{"compound": "vanadium selenide (V₃Se₅)", "space_group": "C2/m", "method": "r2SCAN+rVV10", "remark": "the magnetic order is undecided", "maximum local moment m_max [μ_B]": 1.87, "saturation magnetisation μ_0M_s [T]": 0.36, "spin polarization ratio at the Fermi energy (absolute value) [%]": 96, "energy by which FM order is favored over the best competing order [meV per magnetic atom]": 1}
{"compound": "CMn₃P", "space_group": "Cmcm", "method": "r2SCAN+rVV10", "V/N [Å3/atom]": 11}
{"compound": "intermetallic Fe₂Rh", "space_group": "Cmmm", "method": "r²SCAN", "elastic shear modulus [GPa]": 107, "Young's modulus [GPa]": 274}
{"compound": "strontium indium tungsten telluride (SrIn₂WTe₆)", "space_group": "P1", "method": "r²SCAN", "net magnetization [μB per atom]": 0.0}
{"compound": "strontium cobalt phosphide (SrCo₅P₃)", "space_group": "Cmcm", "system": "double counting: fixed, bands: r2scan, kelvin: 600", "method": "r2SCAN+DMFT at 600 K with a fixed double counting, paramagnetic", "paramagnetic DMFT band gap [eV]": 0.0, "DMFT mass enhancement": 1.47, "DMFT electronic specific heat coefficient per formula unit [mJ/(mol K²)]": 33.8, "largest long-lived local moment along one axis in paramagnetic DMFT [μ_B]": 0.25, "largest equal-time local moment ⟨m_z²⟩^(1/2) from dynamical mean-field theory (DMFT) [μ_B]": 1.38}
{"compound": "zirconium ruthenium oxide (Zr₂RuO₆)", "space_group": "I4/mmm", "method": "r²SCAN", "heat of formation [eV per atom]": -2.7}
{"compound": "BiSnTe3", "space_group": "R-3", "system": "start: r²SCAN", "method": "G0W0's levels and their symmetry (from r2SCAN, with HSE06's spin-orbit coupling)", "energy margin of the topological classification (G0W0) [eV]": 0.09, "signed inversion gap at the G0W0 level (negative when bands are inverted) [eV]": 0.09}
{"compound": "lutetium copper oxide (LuCuO₃)", "space_group": "P6₁22", "system": "(112̄0) slab", "method": "r2SCAN+U", "surface formation energy [J/m²]": 1.1}
{"compound": "MgRu", "space_group": "P21", "method": "r²SCAN", "ρ [g/cm3]": 6.57, "energy above the lowest-energy combination of other phases [meV/atom]": 47, "E_coh [eV per atom]": 4.07, "D(EF) [per eV per atom]": 0.55}
{"compound": "zirconium tantalum carbide (Zr₂Ta₂C₃)", "space_group": "R3̄m", "system": "spin polarization neglected", "method": "r²SCAN", "V/N [Å3/atom]": 13}
{"compound": "copper metaborate", "space_group": "P1̄", "method": "r2SCAN+U", "heat of formation [eV per atom]": -2.1}
{"compound": "Fr2Te", "space_group": "Fm-3m", "method": "AFQMC on the volume (with the RPA's size correction and r2SCAN+rVV10's curve)", "AFQMC equilibrium volume [Å3/atom]": 60.61, "bulk modulus from auxiliary-field quantum Monte Carlo [GPa]": 11}
{"compound": "lutetium copper iron oxide (Lu₂CuFeO₅)", "space_group": "Pmn2₁", "method": "r2SCAN+U", "computed minimum direct band gap [eV]": 1.51}
{"compound": "B₂Fe₃LiNi₂O₁₀", "space_group": "Pbam", "system": "(111) slab", "method": "r2SCAN+U", "surface formation energy [J/m²]": 1.2}
{"compound": "As₂BaS₆Si", "space_group": "C2", "system": "spin polarization neglected", "method": "r²SCAN", "heat of formation [eV per atom]": -0.8}
{"compound": "Li3Sc3MgCu4Ga4", "space_group": "R3m", "method": "PBEsol", "V/N [Å3/atom]": 15}
{"compound": "RbTlI2Br2", "space_group": "C2/c", "method": "HSE06", "net magnetization [μB per atom]": 0.0}
{"compound": "Cl₄Cs₂I₂Pt", "space_group": "I4/mmm", "method": "r2SCAN+rVV10", "heat of formation [eV per atom]": -1.4}
{"compound": "Sn3Se5", "space_group": "P21/m", "method": "r2SCAN+rVV10", "V/N [Å3/atom]": 27}
{"compound": "Ca₃GeS₂", "space_group": "Cmcm", "method": "r²SCAN", "computed band gap [eV]": 0.0}
{"compound": "palladium copper carbide (PdCuC)", "space_group": "P6₃/mmc", "method": "r²SCAN", "heat of formation [eV per atom]": 0.2}
{"compound": "iron cobalt boride (Fe₂Co₂B)", "space_group": "P2₁/m", "method": "r²SCAN", "computed band gap [eV]": 0.0}
{"compound": "ZrSnSiO6", "space_group": "P-31c", "method": "r2SCAN+rVV10", "ρ [g/cm3]": 5.85, "energy above the lowest-energy combination of other phases [meV/atom]": 245, "E_coh [eV per atom]": 6.21}
{"compound": "nickel cobalt sulfide (NiCo₃S₄)", "space_group": "P3̄m1", "method": "r2SCAN+rVV10", "heat of formation [eV per atom]": -0.5}